r2SCAN+rVV10 gives a surface Si atom (bonded to Si, and to 2 F and N of the adsorbate; 1.2 Å above the adsorbate-free surface's top heavy atom) beside reacted NF3 (split into FN (on Si) and 2 × F (on Si)) on Si(100)-(2×1), with one H on each dimer atom (coverage 0.85 per nm²) (remark: other products may be lower) a bond length Si-Si of 2.34 Å, a bond length Si-F (to the adsorbate) of 1.59 Å and a bond length Si-N (to the adsorbate) of 1.73 Å.